DFT results

SevenNet-l3i5 (machine-learned potential) run on Cu2GaInO4 [P-3m1, No. 164] finished: average volume per atom = 12.7 Å^3/atom
r²SCAN+D4 run on Br10CsP2Rb3 [Pmm2, No. 25] finished: average volume per atom = 35.9 Å^3/atom